First-principles data

## MnPd2O6 [#162], atomically thin sheet, 2-layer stack
DFT-LDA results
largest single-site spin moment (m_max): 2.625 Bohr magnetons

## Mg2CuNiGe2 [#72]
DFT (PBEsol) results
lowest zone-centre optic mode frequency (negative when imaginary): 73.50 cm⁻¹

## wurtz-stannite Cu2CdSiS4, antimony replacing cadmium (Sb(Cd)), sublattice concentration 1/4
r2SCAN meta-GGA results
lattice constant a: 7.776 angstrom
lattice constant b: 6.372 angstrom
unit cell dimension c: 6.272 angstrom
mean dopant–neighbour distance over the 4 closest atoms: 2.709 angstrom
lattice volume change on a per-atom basis: 1.626 %

## Ca3Mg4Sc [#123], europium replacing calcium (Eu(Ca)) (next to 5 Ca, 8 Mg and 1 Sc), sublattice concentration 1/12
DFT (PBEsol) results
lattice constant a: 3.761 angstrom
unit cell dimension c: 15.92 angstrom
mean dopant–neighbour distance over the 14 closest atoms: 3.581 angstrom
lattice volume change on a per-atom basis: 0.062 %

## IrCo2Pt [P4/nmm]
DFT (PBEsol) results
lowest zone-centre optic mode frequency (negative when imaginary): 104.1 cm⁻¹

## LaSc2Al3 [#123]
HSE12s+SOC results
average DOS within approximately ±0.2 eV of the Fermi level: 0.411 states/eV per atom

## MnReAl [#107]
DFT-LDA results
remark: doubtful: it includes the strain energy of another functional's geometry
formation energy referenced to the I4/mmm phases of Mn2Al and Re2Al: 4.539 meV per atom

## Mg2Zn3SSe4 [#44]
DFT (PBEsol) results
remark: without LO-TO splitting
highest Γ-point phonon frequency: 361 cm⁻¹

## MnFeB2 [#38], (010) face, film thickness 8.7 Å
HISS results
theoretical band-gap energy: 0.0 eV

## Ti2Pd3 [#63], (110) face, film thickness 8.9 Å
r2SCAN meta-GGA results
average DOS within approximately ±0.2 eV of the Fermi level: 0.833 states/eV per atom

## Zn5S2SeTe2 [#8]
r2SCAN meta-GGA results
theoretical band-gap energy: 1.5 eV

## Ba2Zr3O8 [#12], (110) face, film thickness 5.7 Å
HSE06 hybrid DFT results
theoretical minimum vertical band gap: 4.926 eV